Calculated properties

When Sn4Cd2Te3S3 [Amm2, No. 38] is calculated with HSE06 (remark: doubtful: the cell and its end members may not have kept one structure), the E_mix (ref. Sn2CdS3 and Sn2CdTe3, both I4/mmm) is 66.05 meV per atom.